Hf2Ti2As [P-3m1] by DFT (r2SCAN) (remark: doubtful: the average over energy may be far from the value at the Fermi level itself, and can even change the other way) → density of states within about 0.2 eV of the Fermi level 0.748 states/eV per atom
monoclinic AlNbO4 [C2/m] by DFT (r2SCAN) → lowest optical phonon at the zone centre (negative if imaginary) 124.9 cm⁻¹, mean electronic relative permittivity 3.899, long-wavelength refractive index (mean over directions) 1.975
YRhC2 [Amm2] by HISS → theoretical band gap 0.00 eV
K2InBr5 [C2] by PET-MAD-S 1.6 (machine-learned potential) → formation energy -1.62 eV/atom
Nb2Tl [I4/mmm, no. 139] by MACE-MPA-0 (machine-learned potential) → volume 19.4 Å³/atom
Be2Cl3I [Cm, no. 8] by PET-MAD-S 1.6+D3(BJ) (machine-learned potential) (remark: without LO-TO splitting) → highest zone-center phonon frequency 662 cm-1
VGeP [I4mm] by hybrid DFT (HSE06) → lowest optical phonon at the zone centre (negative if imaginary) 188.4 cm⁻¹
lead hafnate [R-3, no. 148] by DFT (PBEsol) (remark: doubtful) → mean lattice thermal conductivity at 300 K 4.343 W/(m K), lattice thermal conductivity across the c axis at 300 K 6.046 W/(m K), mean lattice thermal conductivity at 300 K with a single isotope of each element 4.348 W/(m K)